Calculations on BN (R3m, no. 160) with DD-r2SCANH yield a DD-r2SCANH minimum direct gap minus fundamental gap of 2.29 eV. With DD-r2SCANH with spin-orbit coupling, we obtain for TiGe<sub>2</sub>O<sub>6</sub> (Pnnm, no. 58) a DD-r2SCANH minimum direct gap minus fundamental gap of 0.00 eV. With DD-r2SCANH with spin-orbit coupling, we obtain for Ni<sub>2</sub>Zr<sub>3</sub>S<sub>6</sub> (R3, no. 146) a DD-r2SCANH minimum direct gap minus fundamental gap of 0.58 eV. Calculations on BaB<sub>2</sub>O<sub>4</sub> (P2<sub>1</sub>2<sub>1</sub>2<sub>1</sub>, no. 19) with DD-r2SCANH with spin-orbit coupling yield a DD-r2SCANH minimum direct gap minus fundamental gap of 0.00 eV.